First-principles data

Calculations on Mg2AgInSe4 (Cm) with r2SCAN (remark: doubtful) yield a harmonic mean of the directional hole effective masses of 0.731 m_e.
Calculations on a neutral interstitial H atom (H_i) in monoclinic Hf2NiSi2 (C2/m) (30-atom cell, from the pure elements) with r²SCAN+rVV10 (remark: doubtful: it includes the strain energy of another functional's geometry) yield a defect formation enthalpy ΔHf of -0.37 eV.
Calculations on the (0001) surface of Li3As (P63/mmc) (15.6 Å film) with HSE06 yield an E_vac − E_VBM of 3.29 eV.
Calculations on the (110) surface of AgAl3 (P4/nmm) (8.1 Å film) with optB86b-vdW (remark: doubtful: it includes the strain energy of another functional's geometry) yield a surface formation energy of 1.10 J/m2.